DFT results

compound  symmetry  theory  remark  formation energy [eV per atom]  lab value
SiTa  I-4m2, tetragonal  PBE  -  0.15  -
Ga7AlN3As5  Cm, monoclinic  WC  -  -0.26  -
ScGa2BP4  Pm, monoclinic  LDA  doubtful: it includes the strain energy of another functional's geometry  -0.29  -
LiPtGa2  Fm-3m  PBE  -  -0.61  -
Zr3Ti4N7  R3m, rhombohedral  MACE-MPA-0 (machine-learned potential)  -  -1.72  -
ordered Hf0.25Ti0.75O2  Immm, orthorhombic  PBE  -  -3.10  -
Sr2HgB2O6  R-3m, rhombohedral  r²SCAN  -  -2.48  -
La2VCrO6  P4/mmm  PBE  -  -2.80  -
HgZnBiI  P3m1  PBE  -  -0.13  -
Li6CSe  P-6m2, hexagonal  AM05  -  -0.21  -
MoN  P63mc  vdW-DF  -  -0.38  MoN (phase not stated): formation enthalpy = -70 kJ/mol, or -0.363 eV/atom
Mo6TiPt  Pm-3  PBE  doubtful: it includes the strain energy of another functional's geometry  -0.09  -
ZrAl2  Fd-3m, cubic  PET-OMat-S (machine-learned potential)  -  -0.53  ZrAl2 (P63/mmc): formation enthalpy = -40.8 kcal/mol (298 K)
Ca2TiNbO6  P4/mmm, tetragonal  PBE  -  -2.95  -
CoNi2Pd2  R3m, rhombohedral  PET-OMat-S (machine-learned potential)  -  0.07  -
AgLiTa2O6  R3  MACE-MPA-0 (machine-learned potential)  -  -2.50  -
GaBNP  P-6m2  r2SCAN+D3(BJ)  -  -0.15  -
InB3N3Sb  Pmm2, orthorhombic  vdW-DF-C09  -  -0.22  -
Zr5VN6  C2/m, monoclinic  PBEsol  -  -1.79  -
LiMgCr3O7  P21/m  PBE+U  -  -2.27  -
AuCoSn8  C222, orthorhombic  optB88-vdW  -  -0.07  -
MgZnSnSe4  C2/m  LDA  doubtful: it includes the strain energy of another functional's geometry  -0.52  -
LuPdZnAl  F-43m, cubic  MACE-MPA-0 (machine-learned potential)  -  -0.63  -
ordered Sn0.3Ge0.6Si0.1  R3m, rhombohedral  PET-OMAD-S (machine-learned potential)  -  0.06  -